DFT results

[HSE06+D3] Zr2HfS6 (R-3, no. 148), two-dimensional (2D) nanosheet, 1-layer: ionization potential = 7.1 eV
[DFT (r2SCAN)] SnPbSTe(010) slab (Cm, no. 8), 8.6 Å slab: ionization potential = 4.7 eV
[r²SCAN+D3(BJ)-ATM] Os2SrO6(11-20) slab (P-31m, no. 162), 10.6 Å slab (remark: doubtful: the cells may differ in a second way, such as a distortion that only some of them made, so their differences needn't come from the stated change): ionization potential = 4.7 eV
[HSE12s+SOC] SnGaBa2As(100) slab (P21/m, no. 11), 22.6 Å slab: ionization potential = 3.0 eV
[DFT-LDA] VKCl6(110) slab (F-43m, no. 216), 17.0 Å slab: ionization potential = 7.3 eV
[DFT (PBEsol)] CsO4Br(001) slab (I41/amd, no. 141), 14.8 Å slab: ionization potential = 7.3 eV
[DFT (r2SCAN)] Al2BaS4(100) slab (P4/nbm, no. 125), 3.8 Å slab: ionization potential = 6.1 eV
[BLYP] Sr3V2O8 (C2), (100) surface, 4.4 Å film: ionization potential = 4.6 eV